[r2SCAN] tetragonal Al2AsP in I-42d, No. 122: hole effective mass mh* in the (001) plane = 0.57 m₀, c-axis hole mass mh,c = 0.57 m₀
[r2SCAN] trigonal YMgCu2Ge2 in P-3m1, No. 164: Im ε_inter at ħω = 3 eV = 15, Im ε_inter at ħω = 5 eV = 9.4
[r²SCAN+rVV10] tetragonal Ba2Ag4Sb3As in P-4m2, No. 115: real part ε1 of the complex permittivity for 633 nm light = 8.2, dielectric loss factor ε″ at 633 nm wavelength = 6.2
[HSE06] tetragonal CaInMo2O8 in I-4, No. 82: computed energy band gap = 1.80 eV
[r2SCAN] cubic Th3HgC in Pm-3m, No. 221: unscreened Drude plasma frequency ħω_p = 4.42 eV, lowest plasmon energy = 9.25 eV, plasmonic FOM (−Re ε/Im ε) at 633 nm = 0.18, solar absorptance αs (opaque) = 39 %, visible light transmission (VLT) through a 10 nm film = 20 %, average interband ε₂ between 800 and 2500 nm = 32
[r2SCAN] monoclinic Y6C2AsS3 in C2/m, No. 12: plasma frequency ωp = 3.20 eV, rms electron group velocity at EF = 6.96 ×10⁵ m/s, ρ0 × λ = 34.5 ×10⁻¹⁶ Ω m², minimum unscreened plasma frequency = 2.75 eV, ħω_p (max) = 3.55 eV, resistivity–mean free path product along the best axis = 28.5 ×10⁻¹⁶ Ω m²
[r²SCAN+U] CrMoF6 in R-3: shear modulus μ = 30.7 GPa, Young's modulus E = 69.9 GPa, ν = 0.14, D_calc = 4.23 g/cm3, bulk modulus −V(∂P/∂V) = 28.3 GPa, elastic anisotropy (universal index) = 4.9
[r²SCAN+rVV10] monoclinic Rb2Cd2Te2S in C2/m, No. 12: tellurium 5p occupation number per atom = 5.1, normalized first moment of the occupied Te 5p projected density of states about the VBM = -1.47 eV, sulfur 3p occupation number per atom = 5.4, normalized first moment of the occupied S 3p projected density of states about the VBM = -1.21 eV
[r2SCAN] orthorhombic MgCuAl in Fmmm, No. 69: Cu quadrupolar coupling constant CQ (absolute value) = 18.8 MHz, highest ν_NQR(Cu) = 9.90 MHz, electric field gradient Vzz at Al = -2.06 ×10²¹ V/m², EFG asymmetry (Al) = 0.52, Al quadrupolar coupling constant CQ (absolute value) = 7.32 MHz, highest ν_NQR(Al) = 2.09 MHz
[r²SCAN+rVV10] CaGa2I8 in C2/m: energy spacing of the two uppermost valence bands = 0.00 eV
[r²SCAN shifted to the HSE06 gap] monoclinic AgIrF5 in C2/c, No. 15: long-wavelength refractive index = 1.88, high-frequency dielectric constant ε∞ = 3.55, optical constant n at 589 nm = 2.36, birefringence in the long-wavelength limit = 0.223, optical birefringence at 589 nm = 0.865, absorption threshold for vertical transitions at α = 1 μm⁻¹ = 2.01 eV
[r2SCAN] rhombohedral AgPb2TeO6 in R3, No. 146: mean Ag Bader volume = 17.6 Å^3, mean Pb Bader volume = 20.4 Å^3, mean Te Bader volume = 9.0 Å^3, mean O Bader volume = 13.4 Å^3